Computed values

crystal & case & functional & remark & Co 2p3/2 binding energy (referenced to the Fermi level, calibrated to one measured line) [eV] \\
\hline
clean Co(0001) surface & surface Co atom (bonded to H and 9 Co; level with the adsorbate-free surface's top heavy atom; one of 3 alike) beside the adsorbed product of the step SiHMe3 → SiMe3* + H*, 1.19 nm⁻² coverage & r2SCAN ΔSCF on r2SCAN+rVV10 geometries & its lab check passed, but had no case like this; its calibration, in a metal, may not carry over; the product may have lower forms; about the mean of a spin-split line & 778.33 \\
clean Ir(111) surface & Co atom (in C2CoNO3; bonded to 2 C and N, and to 2 Ir of the surface) of reacted Co(CO)3(NO) (split into C2CoNO3 (on Ir) and CO (on Ir)), 0.98 nm⁻² coverage & RPBE ΔSCF on r2SCAN+rVV10 geometries & its lab check passed, but had no case like this; its calibration, in a metal, may not carry over; other products may be lower; less sure for a transition metal in a compound & 778.94 \\
clean Al(111) surface & Co atom (in C6H5CoO; bonded to 6 C, and to 3 Al of the surface) of the adsorbed product of the step CoCp(CO)2 → Co(C5H5)(CO)* + CO*, 0.91 nm⁻² coverage & r2SCAN ΔSCF on r2SCAN+rVV10 geometries & its lab check passed, but had no case like this; its calibration, in a metal, may not carry over; the product may have lower forms; less sure for a transition metal in a compound & 779.18 \\